DFT results

Task: estimate the r2SCAN result for Ca3AgAu4 (P4/mmm).
Answer: dNN(Ag–Au) 3.02 Å and dNN(Ca–Au) 3.02 Å

Q: What does r²SCAN+U+rVV10 give for HgCo2Cl6 (C2/c)?
A: The cell volume per atom is 25.1 Å³ per atom.

Task: estimate the r2SCAN result for Ag2Au3Ge (P2_1/m).
Answer: calculated bandgap energy 0.00 eV

Q: What does r2SCAN give for Sr2Pt3AuAl4 (P-4m2)?
A: The calculated band-gap energy (incl. SOC) is 0.00 eV.

Q: What does r2SCAN give for Cs2Ac2PuO6 (C2/m)?
A: The dNN(Pu–O) is 2.22 Å, the dNN(Ac–O) is 2.48 Å and the dNN(Cs–O) is 3.11 Å.

Task: estimate the r2SCAN result for La3TiO4Cl5 (Pnma).
Answer: energy above the convex hull 0.0 meV per atom, cohesive energy Ec 5.89 eV/atom and D_calc 4.64 g cm⁻³

Q: What does r2SCAN give for Hf2ZrAlN (Cmcm)?
A: The cell volume per atom is 16.9 Å³ per atom.

Q: What does r2SCAN give for PdPtAl2 (P21)?
A: The absorption cross section per unit volume of a small sphere in water from 400 to 700 nm is 14 μm²/μm³ and the absorption cross section per unit volume of a small sphere in water from 700 to 1350 nm is 3.8 μm²/μm³.